a fit to the RPA's screening (on r²SCAN's bands) predicts that AgHg2AlS4 in I-42m has an inverse screening length of 1.23 Å⁻¹.
a fit to the RPA's screening (on r²SCAN's bands) predicts that zinc-blende InP in F-43m has an inverse screening length of 1.19 Å⁻¹.
a fit to the RPA's screening (on r²SCAN's bands) predicts that hexagonal ordered InTe₀.₅Se₀.₅ in P6̄m2, no. 187 has an inverse screening length of 1.12 Å⁻¹.
a fit to the RPA's screening (on r²SCAN's bands) gives monoclinic CuVO₃ in C2/c, no. 15 an inverse screening length of 1.26 Å⁻¹.
a fit to the RPA's screening (on r²SCAN's bands) gives MgSc2O4 in Fd-3m an inverse screening length of 1.41 Å⁻¹.
a fit to the RPA's screening (on r²SCAN's bands) predicts that stannite CuZn₂GaSe₄ in I4̄2m, no. 121 has an inverse screening length of 1.23 Å⁻¹.
a fit to the RPA's screening (on r²SCAN's bands) gives orthorhombic SrAg₂SiS₄ in I222, no. 23 an inverse screening length of 1.29 Å⁻¹.
a fit to the RPA's screening (on r²SCAN's bands) predicts that NaInS2 in R-3m has an inverse screening length of 1.24 Å⁻¹.
a fit to the RPA's screening (on r²SCAN's bands) gives Cd2ZnTe3 in Imm2 an inverse screening length of 1.13 Å⁻¹.
a fit to the RPA's screening (on r²SCAN's bands) gives triclinic In₃Al₈AsP₁₂ in P1, no. 1 an inverse screening length of 1.19 Å⁻¹.
a fit to the RPA's screening (on r²SCAN's bands) predicts that Ge2Sb2Se5 in P-3m1 has an inverse screening length of 1.21 Å⁻¹.
a fit to the RPA's screening (on r²SCAN's bands) predicts that 14H-SiC has an inverse screening length of 1.42 Å⁻¹.
a fit to the RPA's screening (on r²SCAN's bands) predicts that Cd5SeS4 in Cmc21 has an inverse screening length of 1.21 Å⁻¹.
a fit to the RPA's screening (on r²SCAN's bands) predicts that hexagonal ordered Sr₀.₅Ca₀.₅P in P6̄2m, no. 189 has an inverse screening length of 1.21 Å⁻¹.
a fit to the RPA's screening (on r²SCAN's bands) gives rhombohedral RbHf₂Sb₃O₁₂ in R3̄c, no. 167 an inverse screening length of 1.24 Å⁻¹.
a fit to the RPA's screening (on r²SCAN's bands) gives Zn2GaO2N in Cmc21 an inverse screening length of 1.40 Å⁻¹.
a fit to the RPA's screening (on r²SCAN's bands) predicts that tetragonal Rb₂HgSnSe₄ in I4̄2m, no. 121 has an inverse screening length of 1.18 Å⁻¹.
a fit to the RPA's screening (on r²SCAN's bands) gives CsSrI3 in Cmcm an inverse screening length of 1.14 Å⁻¹.
a fit to the RPA's screening (on r²SCAN's bands) predicts that monoclinic Pb₃Bi₂S₆ in C2/m, no. 12 has an inverse screening length of 1.20 Å⁻¹.
a fit to the RPA's screening (on r²SCAN's bands) predicts that monoclinic Zn₃SeS₂ in Cc, no. 9 has an inverse screening length of 1.26 Å⁻¹.
a fit to the RPA's screening (on r²SCAN's bands) gives α-Zn₂V₂O₇ an inverse screening length of 1.33 Å⁻¹.
a fit to the RPA's screening (on r²SCAN's bands) predicts that monoclinic AgPt₂Se₄ in P2/m, no. 10 has an inverse screening length of 1.27 Å⁻¹.
a fit to the RPA's screening (on r²SCAN's bands) gives tetragonal KInTe₂ in I4/mcm, no. 140 an inverse screening length of 1.14 Å⁻¹.
a fit to the RPA's screening (on r²SCAN's bands) predicts that rhombohedral ZnHfO₃ in R3̄c, no. 167 has an inverse screening length of 1.46 Å⁻¹.